With PBEsol+DMFT, we obtain for MgMnAu2 (space group P4/mmm) a calculated band gap of 0.00 eV. With r2SCAN, we obtain for a neutral vacant Ge site (Vac_Ge) (site 1 of 7) in Sn2Ge7C3 (space group Cm) (48-atom simulation cell) a largest shift of a host atom of 0.479 Å. With MS-B86bl, we obtain for T′-lanthanum copper oxide a density of states within about 0.4 eV of the Fermi level of 0.125 states/eV per atom. Calculations on a (10-10) slab of Ag2LaMg (space group P6_3/mmc) (4.2 Å slab) with PBEsol yield a work function of 3.13 eV. Calculations on a (100)-oriented film of InPtMg (t ≈ 14 Å, outermost In atoms replaced with Ga) with HSE06 yield a density of states within about 0.2 eV of the Fermi level of 0.188 states/eV per atom. Calculations on the (10-10) surface of Ta2PdAl3 (space group P63/mmc) (8.9 Å film) with HSE06 yield a density of states within about 0.2 eV of the Fermi level of 0.497 states/eV per atom. Calculations on AlPd12Sc3 (space group P4/mmm) with PBEsol yield a density of states within about 0.4 eV of the Fermi level of 0.697 states/eV per atom. Calculations on the (110) surface of ZrIrPdAl (space group F-43m) (4.5 Å film) with r2SCAN yield a mean distance to the nearest neighbour of 2.594 Å, a distance between the film's outermost nuclei of 2.390 Å and a shortest distance between two atoms of 2.561 Å. Calculations on a Cl substitutional on Se (Cl_Se) (site 1 of 7) in ordered PtSe1.75Te0.25 (space group P3m1) (substituted fraction x = 1/21) with r²SCAN+D3(BJ) yield a lattice constant a of 3.773 Å, a lattice constant c of 20.87 Å, a mean distance from the doped site to its 3 nearest neighbours of 2.593 Å and a change in volume per atom of 0.523 %. Calculations on In2Pd4Mg3 (space group P-3m1) with HSE12s yield a density of states within about 0.4 eV of the Fermi level of 0.309 states/eV per atom. Calculations on Hf substituting for Zr in ZrIr2Pd (space group P4/mmm) (1 in 8) with r2SCAN yield a lattice constant a of 3.992 Å, a lattice constant c of 3.911 Å, a mean distance from the doped site to its 12 nearest neighbours of 2.798 Å and a change in volume per atom of -0.137 %. With HSE06, we obtain for a Se substitutional on P (Se_P) in ordered In0.25Ga0.5Al0.25P (space group I-4) (substituted fraction x = 1/16) a calculated widest gap near the Fermi level of 2.016 eV and a calculated gap between filled and empty levels of 0.000 eV. With PET-MAD-S 1.6 (machine-learned potential), we obtain for a (11-20) slab of LuFrS2 (space group R-3m) (6.0 Å slab) a surface energy of 0.61 J/m². With SG4, we obtain for the (111) surface of Sr2Ca6Ir (space group Fm-3m) (19.5 Å film) (remark: doubtful) a density of states within about 0.2 eV of the Fermi level of 0.815 states/eV per atom. Calculations on a 2D form of MnV2Br6 (space group C2/m) (thickness of 2 layers) with r²SCAN+rVV10 (remark: not the ground state; doubtful) yield a hole mass (harmonic mean over directions) of 5.192 m_e. Calculations on a neutral vacant Sr site (Vac_Sr) (next to 3 Ba and 5 Sr) in Sr7Ba2 (space group P-3m1) (36-atom host supercell, Ba-rich regime) with HSE06 (remark: doubtful: it includes the strain energy of another functional's geometry) yield a formation energy of 0.77 eV.